1. pristine C54 TiSi2(001), surface Ti atom (bonded to 8 Si, and to C of the adsorbate; 0.1 Å above the adsorbate-free surface's top heavy atom) beside intact adsorbed BMe3, θ = 0.64 nm⁻²: r²SCAN+rVV10 (remark: the thin slab distorts; the surface is metastable, as it has a lower form; a bond of the surface opens) min. Ti-Si bond distance 2.58 Å, d_max(Ti–Si) 2.83 Å, d(Ti–C_ads) 2.45 Å